Computed values

According to PBEsol, Sr₂MnO₃ [C2/c] (+1% biaxial strain in the (001) plane) (remark: not the ground state) has a mean electron mass of 0.84 electron masses.
At the rVV10+U level, LaMnSbO₆ [P312] shows a lowest optical phonon at the zone centre (negative if imaginary) of 124.1 cm⁻¹.
According to PBEsol+DMFT, Co₂GaGe [Fm-3m] (+1.5% uniaxial strain along [111]) has a largest lasting moment of a d shell in the paramagnet of 0.344 μB, a largest instantaneous moment of a d shell of 1.373 μB and a mass enhancement of the quasiparticles of 1.650.
According to r2SCAN+rVV10, K₃LuH₂F₄ [C2/m] has a hole mass (harmonic mean over directions) of 1.681 m_e.
At the HISS level, ZrS₂ [P2₁/m] (on the lattice of CmS2) shows a calculated band gap of 0.00 eV. In the lab, unstrained ZrS2 (P-3m1) shows a band gap of 1.7 eV.
According to r2SCAN, Zr₃Mo₂C₂N₃ [R3m] (at 5 GPa) has a lattice constant a of 3.233 Å, a density of 7.700 g/cm³, a mean distance to the nearest neighbour of 2.207 Å and a mean distance from the Zr site to its 6 nearest neighbours of 2.283 Å.
According to r2SCAN, SrCaCu2F8 [I422] has a largest spin moment on one atom of 0.755 μB.
At the PBEsol level, CaOsCoC₂ [I-4m2] shows an elastic constant C33 of 169.3 GPa, an elastic constant C44 of 14.26 GPa and a Poisson's ratio (Hill average) of 0.327.